Calculated properties

Task: estimate the DFT-r2SCAN result for MgAl2SiN4 (space group I-42m, No. 121).
Answer: bulk modulus 202 GPa

Task: estimate the DFT-r2SCAN result for NdCu2Si2 (space group I4/mmm, No. 139).
Answer: bulk modulus 120 GPa

Task: estimate the DFT-r2SCAN result for BiRhS (space group P213).
Answer: bulk modulus 119 GPa

Task: estimate the DFT-r2SCAN result for Zr5GaSb3 (space group P6_3/mcm, No. 193).
Answer: bulk modulus 121 GPa

Task: estimate the r2SCAN+rVV10 result for stannite Cu2CdSnS4 (space group I-42m, No. 121).
Answer: bulk modulus 75 GPa

Task: estimate the DFT-r2SCAN result for Sc6As5Te (space group C2/m, No. 12).
Answer: bulk modulus 88 GPa

Task: estimate the DFT-r2SCAN result for Ag2GaAlO4 (space group C2/m, No. 12).
Answer: bulk modulus 167 GPa

Task: estimate the r2SCAN+rVV10 result for CuMgInTe3 (space group I-42d, No. 122).
Answer: bulk modulus 47 GPa

Q: What does DFT-r2SCAN give for Cs8NaAu6 (space group R-3, No. 148)?
A: The bulk modulus is 8 GPa.

Task: estimate the r2SCAN+rVV10 result for sulvanite-type Cu3VTe4.
Answer: bulk modulus 37 GPa

Task: estimate the DFT-r2SCAN result for CuInAl4S8 (space group R3m, No. 160).
Answer: bulk modulus 92 GPa

Q: What does DFT-r2SCAN give for Nb5Ge3C (space group P6_3/mcm, No. 193)?
A: The bulk modulus is 195 GPa.

Task: estimate the r2SCAN+rVV10 result for Mg5SbI4 (space group I4/m, No. 87).
Answer: bulk modulus 26 GPa

Q: What does r2SCAN+U give for Ni3Sb4O6F6 (space group I-43m, No. 217)?
A: The bulk modulus is 84 GPa.

Task: estimate the DFT-r2SCAN result for NiV2Te2O10 (space group P-1, No. 2).
Answer: bulk modulus 67 GPa

Task: estimate the r2SCAN+rVV10 result for PbY2Si2Se8 (space group Cc, No. 9).
Answer: bulk modulus 43 GPa